Task: estimate the DFT (PBEsol) result for the (001) face of Zn5Cu4Ba2 (space group C2/m) (12.4 Å thin film).
Answer: surface formation energy 0.8 J/m²

Task: estimate the DFT (PBEsol) result for the (100) surface of SmCoGe (space group Pnma) (10.9 Å film).
Answer: surface formation energy 1.4 J/m²